DFT results

Crystal & Space group & Theory & Result \\
\hline
PdIrVO₆ & P3̄1c & r²SCAN & magnetization M 0.00 μB per atom \\
Mg5AgAl & C2/c & r²SCAN & nearest-neighbour Ag–Ag distance 2.76 Å; shortest Mg–Ag distance 2.82 Å; shortest Mg–Al distance 2.90 Å \\
BaScIrO₆ & P312 & r²SCAN & E_form -2.07 eV per atom \\
Cs₂Cu₃PdF₁₂ & R3̄m & r²SCAN+U & highest spin moment in any atom-centred sphere 0.80 μB \\
B2 DyZn & - & r²SCAN & average partial charge on dysprosium by Bader partitioning 1.32 e; average partial charge on zinc by Bader partitioning -1.32 e \\
Sn₄GeTe₅ & R3̄m & r²SCAN+rVV10 & E_hull 14 meV atom⁻¹; cohesive energy (E_coh) 3.27 eV per atom; volumetric mass density 6.44 g/cm^3; energy of formation including the spin-orbit interaction -0.214 eV per atom \\
Hf2Ta2C3 & C2/m & r²SCAN & reflectivity for light of wavelength 450 nm 44 %; reflectivity for light of wavelength 550 nm 47 %; reflectivity for light of wavelength 633 nm 47 %; reflectivity for light of wavelength 650 nm 48 % \\
Cs₂CaPd₃F₁₂ & R3̄m & r²SCAN & per-atom electron population of the occupied Cs(5p) states 6.0; centroid of the occupied Cs 5p PDOS (EF = 0) -7.45 eV; per-atom electron population of the occupied Pd(4d) states 8.0; centroid of the occupied Pd 4d PDOS (EF = 0) -3.09 eV; per-atom electron population of the occupied F(2p) states 5.6; centroid of the occupied F 2p PDOS (EF = 0) -4.49 eV \\
Ba₃MgSi₂ & Ibam & r²SCAN & shortest Mg–Si distance 2.88 Å; shortest Ba–Si distance 3.28 Å \\
black dioptase (CuSiO₃) & R3̄ & r²SCAN & average volume of copper atoms by Bader partitioning 13.3 Å3; average volume of silicon atoms by Bader partitioning 2.8 Å3; average volume of oxygen atoms by Bader partitioning 16.1 Å3 \\
In₃SI₇ & P3m1 & r²SCAN+rVV10 & shortest In–S distance 2.57 Å; shortest In–I distance 2.93 Å \\
ScAlSi & Pnma & r²SCAN & shortest Al–Si distance 2.54 Å; shortest Sc–Si distance 2.77 Å \\
BaPd4Ge & C2/m & r²SCAN & per-atom electron population of the occupied Ge(4p) states 2.7; centroid of the occupied Ge 4p PDOS (EF = 0) -3.80 eV \\
TiCu₃Ga & Cmcm & r²SCAN & per-atom electron population of the occupied Ti(3d) states 3.1; centroid of the occupied Ti 3d PDOS (EF = 0) -2.11 eV; per-atom electron population of the occupied Cu(3d) states 9.7; centroid of the occupied Cu 3d PDOS (EF = 0) -3.54 eV; per-atom electron population of the occupied Ga(4s) states 1.3; centroid of the occupied Ga 4s PDOS (EF = 0) -7.44 eV \\
NaScTe2 & R-3m & r²SCAN+rVV10 & density-of-states mass of conduction electrons 1.9 m_e; NC (300 K) 6.7e+19 cm⁻³; energy distance from the lowest conduction band to the next 1.13 eV; hole effective mass mh* 0.41 m_e; hole DOS effective mass 0.96 m_e; effective density of states in the valence band at 300 K 2.4e+19 cm⁻³ \\
NbRh₃Zn₂ & P4/mmm & r²SCAN & per-atom electron population of the occupied Nb(4d) states 4.0; centroid of the occupied Nb 4d PDOS (EF = 0) -3.75 eV; per-atom electron population of the occupied Rh(4d) states 8.5; centroid of the occupied Rh 4d PDOS (EF = 0) -2.91 eV; per-atom electron population of the occupied Zn(3d) states 10; centroid of the occupied Zn 3d PDOS (EF = 0) -7.25 eV \\
Mg4PdGa3 & Pmm2 & r²SCAN & CIE L* 88; color coordinate a* 2; b* coordinate in CIELAB colour space 2; C* value in CIELAB color space 3 \\
Bi₂ZnO₄ & P4₂/mbc & r²SCAN & VB1–VB2 splitting 0.00 eV \\
Gd₃MnB₇ & Cmcm & r²SCAN & plasma energy 2.22 eV; rms Fermi velocity ⟨v_F²⟩^(1/2) 2.92 ×10⁵ m/s; resistivity–mean free path product (ρλ) 31.2 ×10⁻¹⁶ Ω m²; ħω_p,min 1.90 eV; maximum Drude plasma frequency 2.62 eV; resistivity scaling figure of merit ρλ for the best axis 23.1 ×10⁻¹⁶ Ω m² \\
Mg₁₄NbZn & Amm2 & r²SCAN & magnetization M 0.00 μB per atom \\
C3H2Cl3N3 & P21/c & r²SCAN+rVV10 & effective electron mass at 5° to the ab-plane normal 1.8 m_e; electron m* (∥ b) 7.8 m_e; electron mass 5° off the a-axis 7.9 m_e \\
C₁₄H₁₉N & P1̄ & r²SCAN+rVV10 & average volume of carbon atoms by Bader partitioning 8.9 Å3; average volume of hydrogen atoms by Bader partitioning 6.4 Å3; average volume of nitrogen atoms by Bader partitioning 12.3 Å3 \\
AgCoSe₂ & P2₁/m & r²SCAN & optical absorption per unit volume of a small spherical particle in water between 400 and 700 nm 12 μm²/μm³; optical absorption per unit volume of a small spherical particle in water between 700 and 1350 nm 2.6 μm²/μm³ \\
SrFeGe & P4/nmm & r²SCAN+rVV10 & per-atom electron population of the occupied Fe(3d) states 6.7; centroid of the occupied Fe 3d PDOS (EF = 0) -2.60 eV; per-atom electron population of the occupied Ge(4s) states 1.6; centroid of the occupied Ge 4s PDOS (EF = 0) -8.47 eV; per-atom electron population of the occupied Ge(4p) states 3.9; centroid of the occupied Ge 4p PDOS (EF = 0) -2.22 eV \\
BaDy₂CoO₅ & Pnma & r²SCAN+U & spacing between the uppermost valence band and the next one of like spin 0.00 eV \\
Zr₂TiAgN & P4/mmm & r²SCAN & CIE L* 76; color coordinate a* 4; b* coordinate in CIELAB colour space -2; C* value in CIELAB color space 5 \\
Ba(OH)Br·4H₂O & P1̄ & r²SCAN+rVV10 shifted to the HSE06 gap & long-wavelength refractive index 1.59; optical permittivity ε_opt 2.53; 589 nm refractive index 1.61; static electronic birefringence 0.013; Δn at 589 nm 0.014; Vd 50 \\
LaSb₃Se₆ & P2₁/m & HSE & computed Eg^dir 1.28 eV; computed electronic band gap Eg with SOC included 1.09 eV; computed minimum vertical band gap in the presence of SOC 1.21 eV \\
La2Ni4ZnGa3 & P-4m2 & r²SCAN & V/N 17.3 Å³/atom \\
CsW₃Cl₉ & P3̄ & r²SCAN+U+rVV10 & me* 32.00 m_e \\
TmMnGe & Pnma & r²SCAN & per-atom electron population of the occupied Ge(4p) states 3.4; centroid of the occupied Ge 4p PDOS (EF = 0) -2.90 eV \\
Fe₅O₈ & C2/m & r²SCAN+U shifted to the HSE06 gap & refractive index n along [010] at λ = 589 nm 2.45; refractive index n along [100] at λ = 589 nm 2.58; index of refraction at 589 nm for light polarized perpendicular to the ab-plane 2.86 \\